## orthorhombic HfTi10MnB24(1 1 2) surface (Cmmm, orthorhombic)
r²SCAN results
surface energy σ: 3.22 J/m^2

## tetragonal CdAl2GeAs4 (I-42m, tetragonal)
r2SCAN+rVV10 results
volume: 23.7 Å3/atom

## orthorhombic Mn3Zn2Ge5 (Cmcm, orthorhombic)
r²SCAN results
max. atomic moment: 3.66 Bohr magnetons
saturation magnetic polarisation Js: 0.00 T
Fermi-level spin polarization magnitude: 0.00 %
energetic preference for ferromagnetism over the lowest-lying alternative ordering: -52 meV per magnetic atom

## tetragonal MnBi (manganese bismuthide) (P4/mmm, tetragonal)
r²SCAN results
max. atomic moment: 4.35 Bohr magnetons
saturation magnetic polarisation Js: 0.00 T
Fermi-level spin polarization magnitude: 0.00 %
energetic preference for ferromagnetism over the lowest-lying alternative ordering: -108 meV per magnetic atom
experimental value: MnBi (P63/mmc): saturation magnetisation 0.855 T; MnBi (low-temperature phase (LTP), P63/mmc): ordered moment 3.8 μB (for Mn, low temperature, approximate, neutron scattering)

## trigonal ordered Mg0.5Zn0.5Se (P3m1, trigonal)
HSE results
theoretical lowest direct bandgap: 2.29 eV
mass density: 4.53 g/cm³
E_compound − E_competing phases: 95 meV per atom

## Cu5Te2F (P-3m1)
r2SCAN+rVV10 results
formation energy per atom: -0.25 eV atom⁻¹

## Zr3TaRu4B8 (Pm)
r²SCAN results
volume: 11.2 Å3/atom

## rhombohedral LuY5Cu6Ge6 (R3, rhombohedral), NSP calculation
r2SCAN+rVV10 results
K0: 91 GPa

## monoclinic Tl4SnS3 (P21/c, monoclinic)
r2SCAN+rVV10 results
mass density: 7.78 g/cm³
E_compound − E_competing phases: 3 meV per atom
cohesive energy: 3.21 eV atom⁻¹
experimental value: Tl4SnS3 (tetragonal, P4/ncc): density 7.84 g/cm³

## monoclinic FeGeF7 (P21/c, monoclinic)
r2SCAN+U+rVV10 results
formation energy per atom: -2.58 eV atom⁻¹

## monoclinic MnAlSi2 (P21/m, monoclinic)
r²SCAN results
remark: the magnetic order is undecided
max. atomic moment: 2.47 Bohr magnetons
saturation magnetic polarisation Js: 0.41 T
Fermi-level spin polarization magnitude: 25 %
energetic preference for ferromagnetism over the lowest-lying alternative ordering: 0.0 meV per magnetic atom

## orthorhombic Nd2EuVSe6 (Pnn2, orthorhombic)
r²SCAN results
mass density: 6.44 g/cm³
E_compound − E_competing phases: 38 meV per atom
density of states at the Fermi level: 0.54 per eV per atom